Simulation summary

At the r2SCAN on HSE06 geometries level, a nearest-neighbor F_i–C_O pair in low quartz (SiO2) (charge 0, spin 1/2, about C1 symmetry, nucleus: O with 2 Si at 1.61 Å, 2.77 Å from the atom with the most spin) (remark: in a test radical the isotropic part was over 25% off the all-electron value) shows an isotropic ¹⁷O HFCC of -7.33 MHz and an electron–nuclear dipolar coupling constant T for ¹⁷O (A∥ = A_iso + 2T) of -3.13 MHz.